{"formula": "InAlGa2N3P", "sg": "Pm", "case": "-3% biaxial strain in the (001) plane, other dimensions held", "xc": "DFT-r2SCAN", "remark": "doubtful: the gap is so narrow that the bands may be crossed or inverted", "computed smallest direct gap [eV]": 0.108}
{"formula": "ordered SnS1.25Se0.75", "case": "two-dimensional crystal, +1% uniaxial strain in its plane, at right angles to a shortest lattice vector, other dimensions held", "xc": "HSEsol", "computed smallest direct gap [eV]": 1.742}
{"formula": "LuCsC2O6", "sg": "No. 15", "case": "+1% uniaxial strain along [100]", "xc": "HSE06@PBE", "computed smallest direct gap [eV]": 6.734}
{"formula": "bismuth trisulfide", "case": "two-dimensional crystal", "xc": "DFT-PBE", "computed smallest direct gap [eV]": 1.463}